First-principles data

alpha-silicon nitride, C substituting for N (C(N)), at the 2a Wyckoff position with 3 Si nearest neighbours, average distance 1.73 Å | HSE (remark: the host's gap may be too narrow; not checked against measurements) | (+/0) defect level above the top of the valence band 1.47 eV | (+/0) defect level below the bottom of the conduction band 4.66 eV | (0/−) defect level above the top of the valence band 2.54 eV | (0/−) defect level below the bottom of the conduction band 3.59 eV
aqueous-phase reaction of OH⁻ with GeH2(GeH3)-GeH3 (Ge cluster model) that breaks the Ge-Ge bond, direct mechanism with no adduct intermediate, 3 additional explicit waters, etchant concentration 1 mol/L | ωB97M-V/SMD//B3LYP-D4 (remark: this method missed its lab check) | electronic energy of the pre-reaction complex with respect to the separated reactants -23.4 kJ/mol | Eel(INT, bond broken, new group on the center) − Eel(separated reactants) 20.4 kJ/mol | ΔE_elec of the H-transfer transition state TS2 vs. separated reactants 63.9 kJ/mol | ΔEel(separated reactants → product complex) -7.3 kJ/mol
clean Ge(001)-2×1, reaction GeH4(g) → GeH3* + H* (dissociative adsorption; GeH3 goes to the Sn atom and H to the Ge atom) at neighbouring atoms of two dimers in one row (bare Ge and bare Sn), 2.56 nm² cell | r2SCAN+rVV10 (remark: not checked against measurements) | E_ads before reaction (negative = bound) -0.39 eV | reaction energy relative to the separated reactants -1.14 eV
C in place of one Co atom 3.8 Å below the Si-terminated CoSi2(111) surface | rev-vdW-DF2 | C height above the topmost atoms of the clean surface -3.57 angstrom | C displacement from the ideal lattice site 0.60 angstrom | shortest C–Si distance 1.98 angstrom | C Bader charge -2.18 e | Δr_max (host atoms) 0.26 angstrom
isolated Zr⁰–Cs⁰ atom pair, lowest state found, referenced to the free atoms | scalar-relativistic Hartree-Fock (remark: not checked against measurements) | interaction energy at a separation of 0.35 Å 8467.9 eV | interaction energy at a separation of 0.4 Å 5819.8 eV | interaction energy at a separation of 0.45 Å 4187.4 eV | interaction energy at a separation of 0.5 Å 3118.8 eV | interaction energy at a separation of 0.6 Å 1808.1 eV | interaction energy at a separation of 0.7 Å 1062.6 eV
the gas-phase dissociation AlMe(NHtBu)⁺ → AlMe⁺ + NHtBu | ωB97M-V//ωB97X-D3(BJ) (remark: not checked against measurements) | ΔE_diss(0 K) 4.61 eV
the reaction CHNH* → HCN* + H* on Ru(0001) | harmonic transition-state theory on RPBE//rev-vdW-DF2 | log10(k1/s⁻¹), forward step, T = 200 °C 1.8 | log10(k1/s⁻¹), forward step, T = 300 °C 3.8 | log10(k1/s⁻¹), forward step, T = 400 °C 5.3 | 300 °C reverse rate constant per site at unit coverages, log10(k/s⁻¹) 2.5
Ag substituting for one Nb atom at a depth of 2.2 Å in Nb(110) | rev-vdW-DF2 | Ag height above the topmost atoms of the clean surface -2.29 angstrom | Ag displacement from the ideal lattice site 0.04 angstrom | shortest Ag–Nb distance 2.87 angstrom | Ag Bader charge -0.92 e | Δr_max (host atoms) 0.07 angstrom